First-principles data

At the r2SCAN+D3(BJ)-ATM level, a Sn_Nb center in Ba3SrNb2O9 [P-3m1] (1 in every 4 substituted) shows a substitution energy E_sub of 6.4 eV.

At the PET-OMat-S (machine-learned potential) level, a V_Pt^{0} center (next to 5 Pt, 4 Sc and 3 Si) in Sc3Pt7Si4 [P-1] (pure-element reservoirs, 28-atom supercell) shows an energy of formation of 2.0 eV.

According to SevenNet-l3i5 (machine-learned potential), a Rh4Co(001) slab [C2/m] (5.6 Å slab) has a surface energy per unit area of 1.5 J/m^2.

According to DFT-PBEsol, a (11-20)-oriented slab of KYbS2 (ca. 8 Å thick, outermost potassium exchanged for rubidium) has a mean nearest-neighbour distance of 2.743 Å, a vertical distance between the top and bottom atoms of 6.667 Å and a substituent–host nearest-neighbor distance in the film of 3.331 Å.